Ca2Ni3CuSi4 in P-4m2; r2SCAN; 400–700 nm absorption cross section per volume of a sphere in water in the small-particle limit 29 μm²/μm³; 700–1350 nm absorption cross section per volume of a sphere in water in the small-particle limit 5.2 μm²/μm³